Simulation summary

compound, symmetry, system, theory, remark, result
3C-SiC, F-43m, "Fe on C's site, charge +1, 1 unpaired electron, Fe relaxed off the site, like an interstitial beside a vacancy, no free-carrier scattering", HSE06 (partly with r2SCAN force constants) + T-matrix and Boltzmann transport, "the same calculation in r2SCAN missed its lab check on dopants that give free carriers; the defect's scattering is probably a little low; leaves out scattering by the defect's spin or reorientation; may not be converged in the phonon mesh; from a small supercell, whose images affect the defect strongly", lattice thermal conductivity at 300 K for a defect concentration of 1 × 10¹⁷ cm⁻³ 536 W m-1 K-1; phonon thermal conductivity at 300 K and a defect density of 1 × 10¹⁸ cm⁻³ 502 W m-1 K-1; κ_lat(300 K) at a defect concentration of 1×10¹⁹ cm⁻³ 368 W m-1 K-1; lattice thermal conductivity at 300 K for a defect concentration of 1 × 10²⁰ cm⁻³ 178 W m-1 K-1
C, "Fd-3m, #227", "F_C, net charge: +2, unpaired electrons: 1, free-carrier scattering omitted", r2SCAN + T-matrix and Boltzmann transport, "this method missed its lab check on dopants that give free carriers; leaves out scattering by the defect's spin or reorientation; rough, as it's largely extrapolated to long waves", lattice thermal conductivity at 300 K for a defect concentration of 1 × 10²¹ cm⁻³ 219 W m-1 K-1
cubic InP, "F-43m, #216", "F_P, uncharged, F shifted off its lattice site, akin to an interstitial next to a vacancy, 1E20 defects per cm³", HSE06 (partly with r2SCAN force constants) + T-matrix and Boltzmann transport, "the same calculation in r2SCAN missed its lab check; rough, as an atom is too loosely held to be harmonic", lattice contribution to thermal conductivity at 300 K including boundary scattering with Lb = 20 nm 3.19 W m-1 K-1; lattice contribution to thermal conductivity at 300 K including boundary scattering with Lb = 100 nm 5.56 W m-1 K-1; lattice contribution to thermal conductivity at 300 K including boundary scattering with Lb = 1000 nm 8.89 W m-1 K-1
wurtzite GaN, "P6_3mc, #186", "Au_Ga, orientation-averaged, defect charge +1, spin moment 3 μB, concentration 1·10²⁰ cm⁻³, neglecting scattering by free electrons and holes", r2SCAN + T-matrix and Boltzmann transport, this method missed its lab check on dopants that give free carriers; the defect's scattering is probably a little low; leaves out scattering by the defect's spin or reorientation, lattice contribution to thermal conductivity at 300 K including boundary scattering with Lb = 20 nm 16.3 W m-1 K-1; lattice contribution to thermal conductivity at 300 K including boundary scattering with Lb = 100 nm 33.7 W m-1 K-1; lattice contribution to thermal conductivity at 300 K including boundary scattering with Lb = 1000 nm 54.2 W m-1 K-1
alpha-Ga2O3, R-3c, "Ti on Ga's site, charge +1, no free-carrier scattering, averaged over directions", PBEsol (partly with r2SCAN force constants) + T-matrix and Boltzmann transport, the same calculation in r2SCAN missed its lab check on dopants that give free carriers; the defect's scattering is probably a little low, lattice thermal conductivity at 300 K for a defect concentration of 1 × 10¹⁷ cm⁻³ 15.3 W m-1 K-1; phonon thermal conductivity at 300 K and a defect density of 1 × 10¹⁸ cm⁻³ 15.2 W m-1 K-1; κ_lat(300 K) at a defect concentration of 1×10¹⁹ cm⁻³ 15.2 W m-1 K-1; lattice thermal conductivity at 300 K for a defect concentration of 1 × 10²⁰ cm⁻³ 14.7 W m-1 K-1; lattice thermal conductivity at 300 K for a defect concentration of 1 × 10²¹ cm⁻³ 11.9 W m-1 K-1
ZnInGaO4, R3m, "interstitial Mg, ordered model, charge +2, no free-carrier scattering, 1e20 defects/cm³", HSE06 (partly with r2SCAN force constants) + T-matrix and Boltzmann transport, "the same calculation in r2SCAN missed its lab check on dopants that give free carriers; the defect's scattering is probably a little low; the real, disordered material conducts heat much less well", in-plane (⊥ c) lattice thermal conductivity at 300 K 21.6 W m-1 K-1; lattice thermal conductivity along the c axis at 300 K 16.9 W m-1 K-1
zinc-blende AlAs, F-43m, "O on As's site, charge -1, O relaxed off the site, no free-carrier scattering, 1e20 defects/cm³", r2SCAN + T-matrix and Boltzmann transport, this method missed its lab check on dopants that give free carriers; the defect's scattering is probably a little low, lattice thermal conductivity at 300 K with defect scattering from force-constant changes only 29.7 W m-1 K-1
wurtzite InN, "P6_3mc, #186", averaged over crystallographic directions, r2SCAN + Boltzmann transport (3- and 4-phonon and isotope scattering), only informally compared with measurements, lattice contribution to thermal conductivity at 300 K including boundary scattering with Lb = 20 nm 12.7 W m-1 K-1; lattice contribution to thermal conductivity at 300 K including boundary scattering with Lb = 100 nm 35.4 W m-1 K-1; lattice contribution to thermal conductivity at 300 K including boundary scattering with Lb = 1000 nm 80.4 W m-1 K-1
wurtzite AlN, -, "B_N, q = +4, B relaxed off-site to a vacancy–interstitial-like geometry, no electron–phonon scattering, defect density 1e20 cm⁻³, isotropic average", HSE06 (partly with r2SCAN force constants) + T-matrix and Boltzmann transport, the same calculation in r2SCAN missed its lab check on dopants that give free carriers, lattice thermal conductivity κL at 300 K in the mass-only approximation for defect scattering 338 W m-1 K-1
corundum (Al2O3), -, "Co_Al, orientation-averaged, defect charge -1, spin moment 3 μB, concentration 1·10²⁰ cm⁻³, neglecting scattering by free electrons and holes", r2SCAN + T-matrix and Boltzmann transport, this method missed its lab check on dopants that give free carriers; the defect's scattering is probably a little low; leaves out scattering by the defect's spin or reorientation, lattice contribution to thermal conductivity at 300 K including boundary scattering with Lb = 20 nm 11.6 W m-1 K-1; lattice contribution to thermal conductivity at 300 K including boundary scattering with Lb = 100 nm 18.6 W m-1 K-1; lattice contribution to thermal conductivity at 300 K including boundary scattering with Lb = 1000 nm 27.3 W m-1 K-1
c-AsB, -, "Mo_B, charge state +1, 2 unpaired electrons, free-carrier scattering neglected", r2SCAN + T-matrix and Boltzmann transport, "this method missed its lab check on dopants that give free carriers; leaves out scattering by the defect's spin or reorientation; rough, as it's largely extrapolated to long waves", lattice thermal conductivity at 300 K for a defect concentration of 1 × 10²¹ cm⁻³ 35.2 W m-1 K-1
MgO, "Fm-3m, #225", "Cr_Mg, defect density 1e20 cm-3, +1 charge state, 3 unpaired spins, electron-phonon scattering not included", r2SCAN + T-matrix and Boltzmann transport, this method missed its lab check on dopants that give free carriers; leaves out scattering by the defect's spin or reorientation, lattice thermal conductivity κL at 300 K in the mass-only approximation for defect scattering 47.5 W m-1 K-1
zinc-blende AlP, "F-43m, #216", "Y_Al, charge state q = 0", r2SCAN + T-matrix and Boltzmann transport, this method missed its lab check, lattice thermal conductivity at 300 K for a defect concentration of 1 × 10¹⁷ cm⁻³ 105 W m-1 K-1; phonon thermal conductivity at 300 K and a defect density of 1 × 10¹⁸ cm⁻³ 99.4 W m-1 K-1; κ_lat(300 K) at a defect concentration of 1×10¹⁹ cm⁻³ 80.7 W m-1 K-1; lattice thermal conductivity at 300 K for a defect concentration of 1 × 10²⁰ cm⁻³ 43.1 W m-1 K-1; lattice thermal conductivity at 300 K for a defect concentration of 1 × 10²¹ cm⁻³ 14.7 W m-1 K-1
monoclinic HfO2, -, "P_Hf, orientationally averaged, 1×10²⁰ cm⁻³ defects in the -1 charge state, P displaced from the lattice site on relaxation, without phonon–carrier scattering", PBEsol (partly with r2SCAN force constants) + T-matrix and Boltzmann transport, the same calculation in r2SCAN missed its lab check on dopants that give free carriers; the defect's scattering is probably a little low; the host's anharmonic force constants fit less well than usual, lattice contribution to thermal conductivity at 300 K including boundary scattering with Lb = 20 nm 4.66 W m-1 K-1; lattice contribution to thermal conductivity at 300 K including boundary scattering with Lb = 100 nm 7.10 W m-1 K-1; lattice contribution to thermal conductivity at 300 K including boundary scattering with Lb = 1000 nm 9.86 W m-1 K-1
beta-N4Si3, "P6_3/m, #176", "Fe_Si, orientation-averaged, defect charge -2, spin moment 4 μB, concentration 1·10²⁰ cm⁻³, neglecting scattering by free electrons and holes", PBEsol (partly with r2SCAN force constants) + T-matrix and Boltzmann transport, the same calculation in r2SCAN missed its lab check on dopants that give free carriers; leaves out scattering by the defect's spin or reorientation; may not be converged in the phonon mesh; this method makes the pure crystal's conductivity far too high; sensitive to a small gap between the defect's levels, lattice thermal conductivity κL at 300 K in the mass-only approximation for defect scattering 124 W m-1 K-1
wurtzite OZn, -, "As_O, -1 charge state, 1 × 10²⁰ defects per cm³, excluding scattering by free carriers, isotropic average", PBEsol (partly with r2SCAN force constants) + T-matrix and Boltzmann transport, the same calculation in r2SCAN missed its lab check on dopants that give free carriers; the defect's scattering is probably a little low, lattice thermal conductivity at 300 K with defect scattering from force-constant changes only 29.8 W m-1 K-1